Simulation summary

The etch step (*O)2Si(OH)2 + H2O(g) + H2O(g) → (*O)Si(OH)3 + *OH + H2O(g) (H2O breaking the Si-O back bond, with a second H2O as the proton's relay; once the site has reacted with 1 H2O) on amorphous Si2N2O with 1.7 NH2, 3.4 OH and 3.4 NH per nm² (at the Si that starts bonded to O at 1.61, O at 1.62, O at 1.64 and O at 1.65 Å, whose 1.65 Å bond breaks, 1.18 nm² cell) was studied in r²SCAN+rVV10 (remark: one patch of a glass that a learned potential made; one site of one small amorphous model; the reference surface relaxed to a lower form; the surface is metastable, as it has a lower form), where its Si-O distance at the transition state (a bond that the reaction forms) equals 1.97 Å, its O-H distance at the transition state (a bond that the reaction forms, shorter of two) equals 1.52 Å, its O-H distance at the transition state (a bond that the reaction forms, longer of two) equals 2.15 Å, its O-H distance at the transition state (a bond that the reaction breaks, shorter of two) equals 0.97 Å, its O-H distance at the transition state (a bond that the reaction breaks, longer of two) equals 1.03 Å and its Si-O distance at the transition state (a bond that the reaction breaks) equals 1.74 Å. The etch step (*Si)(*SiH)Si(OH)2 + H2O(g) + H2O(g) → (*Si)Si(OH)3 + *SiH2 + H2O(g) (H2O breaking the Si-Si chain bond, with a second H2O as the proton's relay; once the site has reacted with 1 H2O) on (110)-oriented silicon in which every top surface atom carries one H atom (1.25 nm² supercell) was studied in r²SCAN+rVV10, where its Si-O distance at the transition state (a bond that the reaction forms) equals 1.71 Å, its O-H distance at the transition state (a bond that the reaction forms) equals 1.07 Å, its Si-H distance at the transition state (a bond that the reaction forms) equals 2.00 Å, its O-H distance at the transition state (a bond that the reaction breaks, shorter of two) equals 1.09 Å, its O-H distance at the transition state (a bond that the reaction breaks, longer of two) equals 1.40 Å and its Si-Si distance at the transition state (a bond that the reaction breaks) equals 3.12 Å.